Relaxed structures from a DFT study of interstitial O near the interface of monoclinic ZrO2(001) on amorphous SiO2

They can include metastable forms and reference structures, such as a clean host or a free molecule. Learned potentials proposed many of the starting structures, and made any amorphous part.

A periodic cell (O179Si39Zr50), relaxed in r2SCAN:
268
Lattice="11.5549 0 0 0.1303 11.6515 0 0 0 26.6745" pbc="T T T"
O 10.593 1.863 0.106
O 0.541 4.128 0.05
O 2.906 8.712 0.096
O 8.018 8.923 0.105
O 3.476 11.422 0.06
O 1.186 6.807 0.204
O 6.217 4.195 0.303
O 2.794 2.301 0.492
O 9.731 5.356 0.533
O 0.599 9.389 0.492
O 7.502 0.28 0.619
Zr 5.732 11.496 0.676
O 5.49 7.065 0.773
Zr 3.56 6.824 0.99
Zr 10.089 9.081 0.983
Zr 0.8 2.254 1.239
Zr 7.832 4.522 1.238
Zr 9.196 0.788 1.402
Zr 4.776 3.213 1.383
Zr 0.146 5.634 1.589
Zr 2.44 10.185 1.551
Zr 6.881 8.043 1.669
O 1.213 0.321 1.787
O 8.388 2.712 1.82
O 3.667 4.922 1.769
O 5.928 9.807 1.894
O 10.753 7.425 2.028
O 5.513 1.464 2.361
O 10.21 10.779 2.417
O 7.811 6.21 2.475
O 0.922 3.813 2.558
O 3.325 8.44 2.585
O 8.701 8.725 2.733
O 10.912 1.755 2.76
O 6.353 4.04 2.84
O 1.742 6.32 2.821
O 3.915 11.055 2.774
O 3.553 2.861 3.232
O 10.414 5.159 3.24
O 8.193 0.556 3.293
O 1.26 9.812 3.276
O 5.934 7.636 3.507
Zr 0.225 0.004 3.683
Zr 7.214 2.316 3.715
Zr 2.659 4.646 3.733
Zr 9.586 7.028 3.739
Zr 4.894 9.426 3.768
Zr 4.016 1.063 4.034
Zr 1.804 8.003 4.146
Zr 8.753 10.386 4.107
Zr 10.955 3.385 4.173
Zr 6.384 5.732 4.185
O 1.968 0.77 4.438
O 8.943 3.05 4.535
O 4.378 5.405 4.512
O 6.731 10.092 4.487
O 11.342 7.587 4.605
O 5.91 1.325 5.051
O 1.321 3.661 5.13
O 8.291 5.974 5.143
O 10.638 10.638 5.069
O 3.685 8.311 5.187
O 11.261 1.474 5.37
O 6.678 3.803 5.423
O 9.053 8.444 5.408
O 4.434 10.804 5.374
O 2.109 6.117 5.454
O 3.628 2.083 5.921
O 1.386 9.061 5.939
O 8.358 11.404 5.947
O 10.589 4.432 5.989
O 6.015 6.649 6.082
Zr 1.618 1.739 6.329
Zr 6.351 11.036 6.336
Zr 8.559 4.08 6.396
Zr 3.978 6.392 6.431
Zr 10.96 8.672 6.39
Zr 9.994 0.41 6.736
Zr 5.368 2.761 6.744
Zr 0.793 5.095 6.824
Zr 7.776 7.392 6.822
Zr 3.152 9.718 6.778
O 6.801 9.188 7.146
O 2.197 11.534 7.089
O 9.067 2.25 7.174
O 4.441 4.569 7.207
O 11.453 6.912 7.3
O 6.261 1.054 7.69
O 10.976 10.356 7.68
O 1.672 3.378 7.758
O 8.65 5.696 7.815
O 4.046 8.014 7.813
O 0.127 1.282 7.992
O 4.848 10.587 7.979
O 7.094 3.639 8.05
O 2.494 5.943 8.112
O 9.454 8.235 8.087
O 8.892 0.069 8.556
O 4.302 2.432 8.576
O 2.026 9.352 8.55
O 11.241 4.733 8.669
O 6.712 7.07 8.736
Zr 1.125 11.194 8.932
Zr 7.995 1.882 8.959
Zr 5.725 8.866 9.004
Zr 3.371 4.231 9.055
Zr 10.333 6.558 9.145
Zr 4.757 0.595 9.329
Zr 0.184 2.914 9.418
Zr 9.471 9.904 9.389
Zr 7.165 5.241 9.492
Zr 2.529 7.606 9.517
O 2.755 0.214 9.736
O 7.475 9.577 9.777
O 9.738 2.447 9.915
O 5.156 4.894 9.963
O 0.56 7.125 10.01
O 11.364 10.186 10.247
O 6.65 0.838 10.3
O 2.05 3.188 10.372
O 9.031 5.42 10.463
O 4.463 7.787 10.464
O 0.497 0.979 10.597
O 7.421 3.304 10.607
O 5.205 10.295 10.581
O 2.882 5.625 10.739
O 9.794 7.954 10.816
O 4.369 1.639 11.123
O 2.137 8.907 11.184
O 9.058 11.015 11.18
O 11.359 3.911 11.318
Zr 2.352 1.199 11.603
O 6.765 6.159 11.615
Zr 9.312 3.642 11.655
Zr 4.761 5.947 11.749
Zr 7.135 10.517 11.665
Zr 0.136 8.292 11.808
Zr 6.198 2.204 11.858
Zr 10.865 11.589 11.867
Zr 3.895 9.525 11.976
Zr 1.585 4.615 12.13
O 7.598 8.81 12.445
O 3.08 11.226 12.429
Zr 8.497 7.075 12.47
O 5.062 3.858 12.63
O 1.5 6.927 12.69
O 9.755 1.649 12.78
O 11.085 9.89 12.782
O 7.304 0.644 12.909
O 2.595 2.889 12.937
O 7.718 3.04 13.142
O 4.038 7.767 13.106
O 0.696 0.611 13.212
O 9.433 4.966 13.164
O 5.53 10.584 13.168
O 10.588 7.097 13.288
O 3.322 5.438 13.422
Si 8.384 1.649 13.646
Si 4.054 3.058 13.646
O 4.836 1.562 13.666
O 0.473 4.801 13.739
Si 2.752 6.94 13.714
Si 10.668 5.601 14.024
Si 5.106 0.033 14.317
O 1.603 9.889 14.353
O 8.18 7.015 14.468
Si 0.842 11.36 14.544
O 3.904 3.395 15.175
O 2.324 7.499 15.185
O 4.007 11.135 15.168
O 10.908 11.096 15.177
O 8.475 1.467 15.253
O 6.241 0.242 15.436
O 10.454 5.372 15.615
O 1.557 0.428 15.741
Si 1.646 8.903 15.657
O 9.089 9.188 15.687
Si 8.341 7.743 15.885
Si 7.167 1.286 16.224
O 0.114 8.772 16.155
Si 10.463 9.878 16.166
O 6.602 2.852 16.255
Si 2.95 11.266 16.365
O 6.875 7.934 16.526
Si 4.215 3.737 16.693
O 4.357 5.336 16.75
O 2.505 9.742 16.767
Si 10.345 5.866 17.147
O 9.154 6.955 17.076
O 5.515 2.861 17.247
O 3.413 0.468 17.588
O 3.035 3.158 17.627
O 0.202 6.527 17.582
O 7.354 0.737 17.719
O 4.606 7.859 17.697
O 10.273 10.463 17.653
Si 6.129 8.429 17.852
O 6.318 10.022 17.913
Si 4.151 6.334 18.01
O 10.084 4.729 18.313
Si 2.896 1.757 18.434
O 2.632 6.244 18.465
O 1.35 1.511 18.787
Si 7.018 11.211 18.756
Si 1.121 6.495 18.904
O 5.104 5.735 19.171
Si 10.007 10.737 19.218
O 6.677 7.828 19.27
O 8.403 10.777 19.491
O 10.6 0.465 19.636
O 3.852 1.874 19.721
O 1.086 7.902 19.659
Si 10.766 4.448 19.788
O 5.869 11.623 19.81
O 0.577 5.318 19.866
Si 0.257 1.468 19.981
O 11.133 2.915 20.081
Si 6.183 6.517 20.081
O 10.679 9.572 20.119
O 7.426 5.552 20.375
O 1.705 10.275 20.514
Si 0.593 9.085 20.597
Si 4.731 0.9 20.663
O 9.813 4.882 21.02
O 1.066 1.025 21.338
O 3.607 0.06 21.524
O 5.757 1.799 21.516
O 5.44 6.875 21.489
Si 8.339 5.059 21.613
Si 2.141 11.372 21.644
O 5.213 4.278 22.037
O 0.515 8.596 22.141
O 7.725 3.639 22.168
Si 6.217 3.058 22.393
Si 5.043 5.783 22.618
O 8.332 6.226 22.76
O 1.743 10.705 23.093
O 3.559 5.906 23.186
Si 0.766 9.437 23.497
O 6.05 2.513 23.918
O 6.027 5.932 23.898
Si 7.443 6.663 24.058
O 10.902 9.926 24.072
O 7.203 8.237 24.311
O 10.2 0.72 24.403
O 1.708 4.739 24.418
O 11.347 3.006 24.471
O 3.536 1.458 24.627
Si 3.225 5.219 24.625
O 1.369 8.478 24.649
O 8.379 10.492 24.553
O 10.777 5.523 24.811
Si 4.812 2.46 24.938
Si 9.898 10.877 24.879
O 4.149 3.926 24.983
Si 0.33 4.393 25.117
Si 11.19 1.63 25.26
Si 7.365 9.492 25.343
O 8.203 6.075 25.374
O 1.13 1.059 25.702
O 3.467 6.247 25.795
Si 9.758 6.254 25.83
O 6.027 10.277 25.76
Si 2.764 1.097 26.012
O 10.212 7.766 26.061
Si 1.407 8.29 26.249
O 5.256 1.858 26.395
O 10.048 10.871 26.499

A periodic cell (O179Si39Zr50, charge +1, net moment 1 μB), relaxed in r2SCAN:
268
Lattice="11.5549 0 0 0.1303 11.6515 0 0 0 26.6745" pbc="T T T"
O 0.545 4.115 0.048
O 10.592 1.853 0.103
O 2.911 8.7 0.101
O 8.018 8.913 0.101
O 3.475 11.408 0.066
O 1.192 6.797 0.206
O 6.207 4.18 0.3
O 2.799 2.285 0.497
O 9.733 5.342 0.536
O 0.603 9.376 0.498
O 7.505 0.265 0.621
Zr 5.736 11.482 0.653
O 5.494 7.041 0.781
Zr 3.561 6.808 0.979
Zr 10.089 9.069 0.973
Zr 0.801 2.242 1.231
Zr 7.826 4.513 1.226
Zr 9.2 0.777 1.395
Zr 4.767 3.198 1.373
Zr 0.146 5.623 1.58
Zr 2.439 10.172 1.554
Zr 6.88 8.038 1.661
O 1.209 0.306 1.794
O 8.38 2.701 1.817
O 3.654 4.907 1.77
O 5.914 9.795 1.89
O 10.752 7.414 2.031
O 5.51 1.455 2.363
O 10.212 10.77 2.423
O 7.812 6.201 2.471
O 0.919 3.802 2.555
O 3.321 8.425 2.593
O 8.698 8.718 2.729
O 10.909 1.746 2.757
O 6.35 4.035 2.835
O 1.733 6.312 2.831
O 3.905 11.041 2.79
O 3.549 2.848 3.24
O 10.415 5.149 3.244
O 8.195 0.546 3.296
O 1.262 9.8 3.297
O 5.939 7.628 3.512
Zr 7.207 2.302 3.699
Zr 2.653 4.634 3.724
Zr 9.582 7.016 3.726
Zr 0.349 11.641 3.677
Zr 4.888 9.41 3.765
Zr 4.012 1.05 4.029
Zr 1.8 7.988 4.149
Zr 8.75 10.375 4.099
Zr 10.949 3.372 4.16
Zr 6.381 5.721 4.17
O 1.963 0.76 4.444
O 8.937 3.042 4.532
O 4.373 5.402 4.508
O 6.725 10.091 4.485
O 11.336 7.584 4.611
O 5.905 1.308 5.053
O 1.312 3.641 5.131
O 8.284 5.959 5.14
O 10.636 10.616 5.081
O 3.681 8.294 5.197
O 11.251 1.457 5.367
O 6.668 3.787 5.417
O 9.039 8.43 5.403
O 4.424 10.781 5.39
O 2.101 6.096 5.459
O 3.624 2.059 5.935
O 10.582 4.417 5.992
O 1.391 9.023 5.989
O 8.355 11.386 5.954
O 6.012 6.629 6.087
Zr 1.613 1.725 6.316
Zr 6.348 11.024 6.329
Zr 8.552 4.071 6.38
Zr 3.977 6.38 6.414
Zr 10.948 8.663 6.383
Zr 9.988 0.4 6.727
Zr 5.37 2.744 6.73
Zr 0.781 5.079 6.811
Zr 7.77 7.382 6.806
Zr 3.157 9.705 6.785
O 6.777 9.167 7.143
O 2.175 11.505 7.094
O 9.061 2.242 7.173
O 4.426 4.55 7.2
O 11.441 6.895 7.301
O 6.261 1.042 7.693
O 10.98 10.347 7.7
O 1.669 3.37 7.757
O 8.639 5.689 7.813
O 4.038 7.993 7.824
O 0.119 1.28 7.989
O 7.086 3.633 8.045
O 4.842 10.577 7.991
O 2.484 5.931 8.112
O 9.446 8.235 8.073
O 8.899 0.071 8.557
O 4.314 2.422 8.586
O 11.242 4.725 8.687
O 2.061 9.351 8.65
O 6.707 7.066 8.752
Zr 1.113 11.193 8.926
Zr 7.993 1.877 8.95
Zr 3.37 4.202 9.027
Zr 5.722 8.854 8.997
Zr 10.325 6.553 9.129
Zr 4.757 0.585 9.324
Zr 0.175 2.897 9.406
Zr 9.468 9.899 9.376
Zr 7.163 5.227 9.475
Zr 2.51 7.545 9.492
O 2.75 0.223 9.719
O 7.47 9.608 9.75
O 9.733 2.444 9.926
O 5.137 4.9 9.964
O 0.53 7.144 10.017
O 6.645 0.841 10.306
O 11.372 10.162 10.283
O 2.061 3.14 10.361
O 9.024 5.418 10.457
O 4.424 7.782 10.499
O 0.493 0.964 10.586
O 7.41 3.307 10.602
O 5.214 10.282 10.589
O 2.838 5.6 10.734
O 9.732 7.985 10.79
O 4.367 1.605 11.147
O 9.057 11.037 11.164
O 11.379 3.853 11.35
O 2.108 8.833 11.28
Zr 2.352 1.16 11.591
O 6.751 6.142 11.633
Zr 7.149 10.552 11.64
Zr 9.309 3.658 11.653
Zr 4.758 5.941 11.743
Zr 11.574 8.396 11.786
Zr 6.192 2.22 11.857
Zr 10.843 11.647 11.876
Zr 4.002 9.51 12.031
Zr 1.632 4.526 12.072
O 7.535 8.815 12.414
O 3.041 11.14 12.371
Zr 8.454 7.096 12.467
O 5.02 3.852 12.643
O 1.573 7.27 12.688
O 9.748 1.676 12.803
O 11.01 9.96 12.819
O 7.3 0.674 12.91
O 2.582 2.85 12.948
O 7.715 3.075 13.136
O 9.494 4.991 13.144
O 0.707 0.619 13.208
O 4.14 7.775 13.183
O 5.532 10.597 13.168
O 10.565 7.185 13.256
O 3.252 5.499 13.363
O 0.583 5.091 13.638
O 4.825 1.547 13.693
Si 8.371 1.683 13.661
Si 4.041 3.024 13.666
Si 2.804 7.013 13.755
Si 10.692 5.696 13.991
Si 5.119 0.026 14.347
O 1.585 9.909 14.372
O 8.196 7.034 14.46
Si 0.845 11.386 14.559
O 3.857 3.43 15.17
O 2.337 7.526 15.221
O 4.016 11.099 15.169
O 10.924 11.137 15.222
O 8.461 1.503 15.264
O 6.26 0.234 15.448
O 10.522 5.393 15.57
O 1.595 0.471 15.72
Si 1.633 8.93 15.682
O 9.093 9.217 15.672
Si 8.37 7.761 15.885
Si 7.156 1.307 16.241
O 6.562 2.862 16.229
O 0.101 8.785 16.168
Si 10.459 9.904 16.188
Si 2.961 11.286 16.369
O 6.911 7.923 16.541
Si 4.178 3.766 16.695
O 4.306 5.366 16.738
O 2.484 9.777 16.788
O 9.223 6.971 17.039
Si 10.407 5.875 17.117
O 5.484 2.888 17.228
O 0.279 6.508 17.54
O 3.45 0.5 17.567
O 3.013 3.175 17.637
O 7.337 0.772 17.737
O 4.631 7.881 17.687
O 10.251 10.462 17.678
Si 6.156 8.44 17.858
O 6.355 10.032 17.896
Si 4.168 6.36 18.014
O 10.125 4.747 18.282
Si 2.905 1.766 18.438
O 2.673 6.293 18.54
O 1.366 1.472 18.783
Si 7.012 11.227 18.765
Si 1.14 6.524 18.906
O 5.158 5.737 19.128
Si 9.995 10.764 19.243
O 6.695 7.845 19.28
O 8.393 10.816 19.513
O 10.593 0.496 19.633
O 1.037 7.949 19.615
O 3.857 1.887 19.724
Si 10.788 4.465 19.771
O 5.839 11.609 19.8
O 0.579 5.362 19.871
Si 0.27 1.476 19.976
O 11.182 2.939 20.047
Si 6.204 6.52 20.073
O 10.66 9.613 20.163
O 7.446 5.558 20.376
O 1.699 10.29 20.518
Si 0.58 9.107 20.601
Si 4.726 0.901 20.666
O 9.821 4.867 21.001
O 1.062 1.037 21.344
O 3.599 0.073 21.533
O 5.773 1.784 21.509
O 5.435 6.861 21.472
Si 8.354 5.049 21.608
Si 2.135 11.383 21.651
O 5.218 4.262 22.025
O 0.529 8.591 22.138
O 7.733 3.631 22.162
Si 6.227 3.048 22.385
Si 5.047 5.768 22.603
O 8.354 6.207 22.765
O 1.736 10.71 23.099
O 3.566 5.889 23.18
Si 0.772 9.431 23.495
O 6.051 2.503 23.912
O 6.035 5.917 23.882
Si 7.451 6.644 24.052
O 10.904 9.906 24.077
O 7.213 8.218 24.307
O 10.206 0.706 24.401
O 1.711 4.733 24.416
O 11.352 2.994 24.468
O 3.537 1.442 24.627
Si 3.231 5.205 24.617
O 1.377 8.472 24.65
O 8.382 10.482 24.552
O 10.777 5.509 24.812
Si 4.814 2.445 24.929
Si 9.902 10.864 24.876
O 4.148 3.91 24.986
Si 0.334 4.382 25.111
Si 11.191 1.619 25.256
Si 7.37 9.475 25.332
O 8.199 6.057 25.38
O 1.131 1.053 25.714
O 3.475 6.234 25.79
Si 9.757 6.237 25.829
O 6.03 10.259 25.752
Si 2.767 1.083 26.012
O 10.212 7.748 26.066
Si 1.412 8.28 26.247
O 5.257 1.84 26.39
O 10.05 10.86 26.499

A periodic cell (O179Si39Zr50, charge +1, net moment 1 μB), relaxed in r2SCAN:
268
Lattice="11.5549 0 0 0.1303 11.6515 0 0 0 26.6745" pbc="T T T"
O 0.547 4.119 0.049
O 10.593 1.859 0.105
O 2.911 8.704 0.103
O 8.018 8.915 0.102
O 3.475 11.412 0.067
O 1.193 6.801 0.208
O 6.209 4.183 0.302
O 2.8 2.289 0.499
O 9.733 5.346 0.536
O 0.604 9.38 0.5
O 7.505 0.268 0.624
Zr 5.736 11.484 0.655
O 5.494 7.043 0.784
Zr 3.562 6.811 0.982
Zr 10.09 9.072 0.975
Zr 0.802 2.245 1.232
Zr 7.828 4.515 1.228
Zr 9.2 0.781 1.398
Zr 4.769 3.201 1.375
Zr 0.146 5.626 1.581
Zr 2.44 10.175 1.555
Zr 6.88 8.041 1.661
O 1.21 0.309 1.795
O 8.381 2.704 1.819
O 3.655 4.909 1.772
O 5.914 9.797 1.892
O 10.753 7.418 2.033
O 5.512 1.459 2.365
O 10.213 10.773 2.425
O 7.813 6.204 2.473
O 0.92 3.805 2.556
O 3.322 8.428 2.595
O 8.698 8.721 2.729
O 10.91 1.749 2.759
O 6.351 4.037 2.836
O 1.734 6.314 2.832
O 3.906 11.044 2.791
O 3.55 2.851 3.241
O 10.415 5.152 3.244
O 8.196 0.549 3.298
O 1.263 9.803 3.298
O 5.941 7.631 3.514
Zr 7.208 2.305 3.701
Zr 2.654 4.636 3.725
Zr 9.582 7.019 3.727
Zr 0.349 11.644 3.679
Zr 4.889 9.412 3.767
Zr 4.013 1.052 4.03
Zr 8.751 10.377 4.101
Zr 10.949 3.375 4.162
Zr 6.382 5.724 4.171
Zr 1.801 7.99 4.151
O 1.964 0.763 4.445
O 8.938 3.044 4.534
O 4.373 5.404 4.508
O 6.726 10.094 4.485
O 11.337 7.586 4.611
O 5.906 1.31 5.055
O 1.313 3.643 5.132
O 8.285 5.961 5.142
O 10.637 10.618 5.082
O 3.682 8.296 5.198
O 11.252 1.459 5.368
O 6.669 3.789 5.418
O 9.039 8.432 5.403
O 4.425 10.783 5.391
O 2.102 6.098 5.459
O 3.625 2.061 5.936
O 10.583 4.42 5.994
O 1.392 9.024 5.99
O 8.356 11.387 5.956
O 6.013 6.63 6.088
Zr 1.614 1.727 6.316
Zr 6.349 11.026 6.33
Zr 8.553 4.073 6.381
Zr 3.978 6.382 6.415
Zr 10.949 8.664 6.383
Zr 9.989 0.402 6.729
Zr 5.371 2.745 6.731
Zr 0.782 5.081 6.812
Zr 7.771 7.383 6.808
Zr 3.159 9.707 6.786
O 6.778 9.168 7.142
O 2.176 11.506 7.094
O 9.062 2.244 7.174
O 4.427 4.551 7.2
O 11.442 6.896 7.301
O 6.263 1.044 7.695
O 10.981 10.349 7.701
O 1.67 3.371 7.758
O 8.64 5.691 7.816
O 4.039 7.994 7.825
O 0.12 1.282 7.989
O 7.086 3.634 8.047
O 4.843 10.578 7.992
O 2.485 5.932 8.113
O 9.447 8.236 8.072
O 8.901 0.073 8.558
O 4.315 2.424 8.587
O 11.243 4.726 8.688
O 2.063 9.353 8.652
O 6.708 7.067 8.753
Zr 1.114 11.195 8.926
Zr 7.994 1.878 8.952
Zr 3.37 4.203 9.028
Zr 5.723 8.854 8.998
Zr 10.326 6.554 9.13
Zr 4.759 0.586 9.325
Zr 0.175 2.898 9.407
Zr 9.469 9.9 9.375
Zr 7.163 5.229 9.478
Zr 2.511 7.546 9.492
O 2.751 0.226 9.718
O 7.471 9.611 9.748
O 9.734 2.446 9.928
O 5.137 4.901 9.964
O 0.531 7.145 10.016
O 6.647 0.842 10.307
O 11.374 10.162 10.282
O 2.062 3.141 10.362
O 9.025 5.421 10.463
O 4.425 7.782 10.499
O 0.494 0.965 10.585
O 7.412 3.308 10.605
O 5.215 10.283 10.589
O 2.838 5.6 10.735
O 9.733 7.987 10.787
O 4.369 1.605 11.148
O 9.059 11.036 11.164
O 2.109 8.832 11.281
O 11.38 3.853 11.351
Zr 2.353 1.16 11.591
O 6.75 6.14 11.631
Zr 7.15 10.551 11.64
Zr 9.311 3.658 11.657
Zr 4.758 5.939 11.743
Zr 11.575 8.396 11.785
Zr 6.194 2.219 11.858
Zr 10.845 11.647 11.875
Zr 4.003 9.508 12.031
Zr 1.633 4.525 12.074
O 7.536 8.813 12.41
O 3.043 11.139 12.368
Zr 8.454 7.093 12.463
O 5.022 3.851 12.644
O 1.572 7.267 12.687
O 9.75 1.675 12.802
O 11.013 9.959 12.816
O 7.302 0.671 12.911
O 2.584 2.849 12.948
O 7.717 3.072 13.139
O 0.709 0.618 13.205
O 9.495 4.989 13.15
O 4.14 7.773 13.182
O 5.533 10.595 13.17
O 10.563 7.184 13.253
O 3.252 5.496 13.364
O 0.583 5.091 13.64
O 4.829 1.546 13.694
Si 8.374 1.68 13.662
Si 4.043 3.022 13.666
Si 2.804 7.01 13.754
Si 10.694 5.699 13.994
Si 5.12 0.024 14.348
O 1.589 9.908 14.368
O 8.185 7.03 14.453
Si 0.845 11.383 14.555
O 3.86 3.426 15.17
O 2.337 7.523 15.22
O 4.014 11.104 15.171
O 10.92 11.133 15.21
O 8.466 1.494 15.264
O 6.263 0.226 15.449
O 10.53 5.409 15.576
O 1.589 0.467 15.72
Si 1.632 8.928 15.677
O 9.09 9.208 15.664
Si 8.353 7.759 15.877
Si 7.163 1.296 16.242
O 6.571 2.85 16.234
O 0.098 8.783 16.155
Si 10.455 9.9 16.175
Si 2.956 11.284 16.369
O 6.892 7.937 16.524
Si 4.189 3.756 16.695
O 4.339 5.354 16.737
O 2.481 9.775 16.785
O 9.186 6.959 17.038
Si 10.387 5.882 17.123
O 5.487 2.866 17.227
O 3.441 0.496 17.57
O 3.019 3.173 17.636
O 0.235 6.546 17.571
O 7.347 0.757 17.737
O 4.619 7.873 17.687
O 10.247 10.463 17.663
Si 6.144 8.437 17.853
O 6.34 10.029 17.905
Si 4.162 6.35 18.008
O 10.115 4.738 18.275
Si 2.903 1.765 18.439
O 2.651 6.263 18.484
O 1.362 1.482 18.784
Si 7.016 11.217 18.769
Si 1.136 6.512 18.909
O 5.128 5.738 19.148
Si 10.001 10.743 19.233
O 6.689 7.833 19.268
O 8.398 10.793 19.509
O 10.602 0.469 19.639
O 3.858 1.882 19.723
O 1.089 7.919 19.658
Si 10.779 4.453 19.764
O 5.852 11.612 19.809
O 0.581 5.333 19.859
Si 0.264 1.468 19.977
O 11.153 2.922 20.045
Si 6.194 6.518 20.074
O 10.674 9.576 20.128
O 7.435 5.552 20.37
O 1.698 10.289 20.521
Si 0.591 9.094 20.604
Si 4.728 0.9 20.668
O 9.816 4.872 20.993
O 1.064 1.038 21.343
O 3.601 0.07 21.532
O 5.767 1.789 21.515
O 5.441 6.868 21.479
Si 8.349 5.05 21.602
Si 2.136 11.383 21.652
O 5.22 4.269 22.029
O 0.519 8.599 22.146
O 7.734 3.632 22.161
Si 6.226 3.052 22.388
Si 5.049 5.775 22.608
O 8.349 6.211 22.758
O 1.737 10.714 23.102
O 3.567 5.896 23.183
Si 0.77 9.438 23.501
O 6.054 2.508 23.916
O 6.035 5.923 23.888
Si 7.453 6.649 24.049
O 10.905 9.915 24.085
O 7.217 8.224 24.304
O 10.204 0.713 24.405
O 1.713 4.736 24.417
O 11.352 2.999 24.469
O 3.538 1.447 24.628
Si 3.232 5.21 24.62
O 8.381 10.489 24.556
O 1.377 8.478 24.653
O 10.782 5.516 24.813
Si 4.816 2.45 24.932
Si 9.901 10.871 24.881
O 4.149 3.914 24.989
Si 0.336 4.387 25.113
Si 11.191 1.625 25.258
Si 7.371 9.479 25.333
O 8.204 6.062 25.375
O 1.131 1.058 25.715
O 3.475 6.238 25.793
Si 9.759 6.242 25.828
O 6.03 10.261 25.753
Si 2.767 1.087 26.013
O 10.214 7.754 26.067
Si 1.413 8.284 26.249
O 5.258 1.843 26.392
O 10.049 10.866 26.504
